Calculated properties

formula & symmetry & case & functional & remark & substitutional energy [eV] \\
\hline
Ga4P2AsSb & Amm2 & Si substituting for As, 1 in 4 & LDA & doubtful: it includes the strain energy of another functional's geometry & 1.07 \\
AlGaO3 & #155 & point defect Ce_Al, 1 in every 8 substituted & PBE & doubtful & 1.53 \\
w-BN & P63mc & C substituting for N, 1 in 18 & PBEsol+D3(BJ) & doubtful: it includes the strain energy of another functional's geometry & 5.27 \\
ordered SnS1.5Se0.5 & #44 & point defect Cl_Se, 1 in every 4 substituted & TPSS & doubtful: it includes the strain energy of another functional's geometry & -0.43 \\
Mo3ZrTe8 & #6 & point defect Bi_Te (site 3 of 8), 1 in every 16 substituted & r2SCAN+D3(BJ) & - & 0.61 \\
Ru2Hf2AsP & #174 & point defect Pb_As (next to 6 Hf and 3 Ru), 1 in every 6 substituted & PET-OMat-S (machine-learned potential) & - & 3.02 \\
Ti2Pb2P3F3 & #10 & point defect C_P (site 1 of 2), 1 in every 9 substituted & LDA & - & 2.31 \\
CrSr3N3 & #176 & point defect Co_Cr, 1 in every 4 substituted & PBE & - & 2.12 \\
ZrSiS & P4/nmm & Hf substituting for Zr, under -2.4% of biaxial strain in the (001) plane, 1 in 8 & PET-OMAD-S (machine-learned potential) & - & 0.23 \\
cubic barium stannate & #221 & point defect K_Ba, 1 in every 8 substituted & PBEsol & doubtful: it includes the strain energy of another functional's geometry & 4.32 \\
monoclinic zirconia & #14 & point defect Cl_O (4-fold site), 1 in every 16 substituted & PBE & - & 5.13 \\
Ge7Si5 & #156 & point defect Bi_Si (site 4 of 5), 1 in every 15 substituted & PET-OMat-S (machine-learned potential) & - & 1.16 \\